Computed values

At the r2SCAN level, Li4Hf3S8 (R-3m) shows an energy above the convex hull of 33 meV atom⁻¹, an atomisation energy per atom of 4.99 eV per atom, a mass density of 4.52 g/cm^3 and a formation enthalpy with spin-orbit coupling of -1.717 eV per atom.